Simulation summary

Al2HfMgO6 (#51), Pmma chemical order, 33% hetero-pairs
functional: MACE-MPA-0 (machine-learned potential)
energy relative to the ordered Imm2 structure: 43.47 meV/atom

MgZn2S3 (Cm), Cm order
functional: PET-OMat-S (machine-learned potential)
energy relative to the ordered Imm2 structure: 2.604 meV/atom

Hf2ZrCN2 (C2), C2 order
functional: RPBE
remark: doubtful: it includes the strain energy of another functional's geometry
energy relative to the ordered Imm2 structure: 0.459 meV/atom

GaAl2P3 (Cm)
functional: r2SCAN
remark: doubtful: it includes the strain energy of another functional's geometry
energy relative to the ordered Imm2 structure: -0.287 meV/atom